First-principles data

Crystal & Case & Functional & Remark & QTAIM charge of that O atom [e] \\
\hline
interstitial O in amorphous InGaZnO4 (cooled at 270 K/ps) & charge -1, with O bonded to Ga at 1.84 Å, In at 2.19 Å & r2SCAN & a learned potential made the glass; a lower form of another sort isn't counted & -0.89 \\